Calculated properties

PBE+D3 gives In$_{4}$GaAsPSb$_{3}$ in No. 8 an energy of mixing from In4GaAs2Sb3 and In4GaP2Sb3 in the Cm structure of 0.166 meV/atom.